Calculated properties

bare (100) face of TiN, reaction CHO2* + H2 → HCOOH + H* at a full inhibitor layer of HCOOH (bound by HCOOH → CHO2* + ½ H2; 5.6 per nm²), at a gas pressure of 10 Pa, in a 1.78 nm² simulation cell
functional: transition-state theory on optB88-vdW//r²SCAN+rVV10
remark: r2SCAN+rVV10 missed its lab check on layers' densities and losses
activation energy from the local Arrhenius slope for gaseous product desorption at 250 °C: 1.05 eV
log10 of the desorption rate constant of the gaseous product in s⁻¹ at 250 °C: 7.0

hydroxylated monoclinic HfO2(-111), with 2.3 terminal OH and 2.3 bridging OH per nm², reaction O-H* + MoO2Cl2 → O-MoO2Cl* + HCl at a full inhibitor layer of (dimethylamino)trimethylsilane (bound by SiMe3(NMe2) + H* → SiC3H9* + C2H7N; 3.1 per nm²), 1.31 nm² cell
functional: optB88-vdW//r²SCAN+rVV10
remark: not checked against measurements; from a constrained structure, not a true saddle; the products lie above the transition state
E$_{TS}$ relative to the separated reactants: 0.97 eV
change in transition-state energy due to the inhibitor (inhibited − uninhibited, most favorable site on each): 2.65 eV

bare W(110), HfCl4 adsorbed on a full inhibitor layer of butanethiol (bound by BuSH → C4H9S* + ½ H2; 6.1 per nm²), 1.48 nm² cell
functional: transition-state theory on optB88-vdW//r²SCAN+rVV10
remark: not checked against measurements; with estimated vibrations
log10(k$_{des}$/s⁻¹) for molecular desorption at 150 °C: 12.7

methylated amorphous SiO2 (a model of SiOCH), with 2.8 Si-CH3 and 1.4 OH per nm², reaction C2H3O2* + HCl → AcOH + Cl* at a full inhibitor layer of acetic acid (bound by AcOH + OH* → C2H3O2* + H2O; 0.7 per nm²), 1.45 nm² cell, gas at 10 Pa
functional: transition-state theory on r²SCAN+rVV10
remark: this method missed its lab check on layers' densities and losses; a higher saddle may lie on the way; one patch of a glass that a learned potential made; the saddle covers only part of the step; the slab may have a lower form
log10(r$_{net}$ / s⁻¹) per site at 150 °C, competing reactions neglected: -4.9
log10(r$_{net}$ / s⁻¹) per site at 250 °C, competing reactions neglected: -3.9
log10(r$_{net}$ / s⁻¹) per site at 350 °C, competing reactions neglected: -3.2
log10(r$_{net}$ / s⁻¹) per site at 450 °C, competing reactions neglected: -2.7